## CaLa₂Zn₈ [Immm]
r2SCAN results
(ρλ)_max (worst transport axis): 28.6 ×10⁻¹⁶ Ω m²

## MnAuZn [P6̄2m]
r2SCAN results
elastic stiffness C11: 184 GPa
elastic stiffness C12: 102 GPa
elastic stiffness C13: 84.3 GPa
elastic stiffness C33: 120 GPa
elastic stiffness C44: 40.8 GPa

## KAuZrTe₃ [P2₁/m]
r2SCAN+rVV10 results
3p orbital population per K atom (occupied states): 6.0
centroid of the occupied K 3p PDOS (E_VBM = 0): -14.67 eV
5d orbital population per Au atom (occupied states): 9.7
centroid of the occupied Au 5d PDOS (E_VBM = 0): -4.72 eV
4d orbital population per Zr atom (occupied states): 2.8
centroid of the occupied Zr 4d PDOS (E_VBM = 0): -3.03 eV

## Sb(HF₂)F₄ [C2/m]
r2SCAN+rVV10 results
average electron effective mass: 0.89 m_0